Calculations on Ga on Ni's site in Ni3Si in Pm-3m with RPBE on r2SCAN geometries (remark: not checked against measurements) yield a defect formation energy of dissolved Ga, chemical potentials fixed by bulk Ga and bulk Ni of 0.23 eV. With DFT-r2SCAN, we obtain for Br at a vacancy trap on the Ti sublattice of titanium disilicide (TiSi2) in Cmcm, #63 (Br next to 8 Si, including the vacancy's formation, Br taken from Br2 gas, removed Ti referred to the pure element) (remark: not checked against measurements) an E_sol (no ZPE) of 7.19 eV and a zero-point-corrected energy of solution ΔE_sol of 7.21 eV. With optB86b-vdW on r2SCAN geometries, we obtain for W replacing Ni (W_Ni) in dinickel silicide (Ni2Si) in Pnma, #62 (the lowest of the inequivalent sites, rich limits set by the pure elements or spontaneous vacancies, ignoring other compounds) (remark: not checked against measurements) a solution energy of W under Ni-rich conditions, relative to bulk W of 1.45 eV and a solution energy of W under Si-rich conditions, relative to bulk W of 0.64 eV. With RPBE on r2SCAN geometries, we obtain for K replacing Si (K_Si) in ruthenium monosilicide (RuSi) in Pm-3m, #221 (rich limits set by the pure elements or spontaneous vacancies, ignoring other compounds) (remark: not checked against measurements; may not be converged with the cell's size) a solution energy of K under Ru-rich conditions, relative to bulk K of 4.58 eV and a solution energy of K under Si-rich conditions, relative to bulk K of 5.05 eV. Calculations on H at a vacancy trap on the Nb sublattice of Nb4N3 in I4/mmm, #139 (the lowest of the inequivalent Nb sites, H next to 5 Nb, including the vacancy's formation, H taken from H2 gas, removed Nb referred to the pure element) with PBEsol on rescaled r2SCAN geometries (remark: not checked against measurements) yield an E_sol (no ZPE) of 1.20 eV and an impurity solution energy after r2SCAN zero-point correction of 1.21 eV. Calculations on Nb replacing Ni (Nb_Ni) in nickel monoaluminide (NiAl) in Pm-3m, #221 with RPBE on r2SCAN geometries (remark: not checked against measurements) yield a defect formation energy of dissolved Nb, chemical potentials fixed by bulk Nb and bulk Ni of 2.39 eV. With rev-vdW-DF2 on r2SCAN+rVV10 geometries, we obtain for one N2 molecule in amorphous phase of GeO2 (at one cell's lowest site, centred 3.41 Å from the nearest atom of the undisturbed glass, closest contact N to O 3.13 Å) (remark: not checked against measurements; a learned potential made the glass) a solution energy E_sol (gas-phase reference, negative = bound) of -0.27 eV. With RPBE on rescaled r2SCAN geometries, we obtain for Br at a vacancy trap on the N sublattice of tantalum nitride (TaN) in P-6m2, #187 (Br next to 6 Ta and 8 N, including the vacancy's formation, Br taken from Br2 gas, removed N referred to the pure element) (remark: not checked against measurements) an E_sol (no ZPE) of 7.94 eV and an impurity solution energy after r2SCAN zero-point correction of 7.99 eV. Calculations on Cd replacing Nb (Cd_Nb) in diniobium nitride (Nb2N) in P-31m, #162 with RPBE on r2SCAN geometries (remark: not checked against measurements) yield a defect formation energy of dissolved Cd, chemical potentials fixed by bulk Cd and bulk Nb of 3.10 eV. With PBEsol on r2SCAN geometries, we obtain for Sc on Co's site in CoSi2 in Fm-3m (remark: not checked against measurements) a defect formation energy of dissolved Sc, chemical potentials fixed by bulk Sc and bulk Co of 3.21 eV. Calculations on Ir replacing Ti (Ir_Ti) in Ti2AlN in P63/mmc, #194 with PBEsol on r2SCAN geometries (remark: not checked against measurements) yield a defect formation energy of dissolved Ir, chemical potentials fixed by bulk Ir and bulk Ti of 2.56 eV. With DFT-r2SCAN, we obtain for an extra Ag atom in amorphous SiO2 with one OH group to six Si (charge -1, Fermi level at mid-gap, mean over cells' lowest sites) (remark: not checked against measurements; the glass is a bond-switching model) a solution energy relative to bulk Ag of 3.41 eV and a formation energy with μ_Ag set to the energy of an isolated Ag atom of 0.54 eV.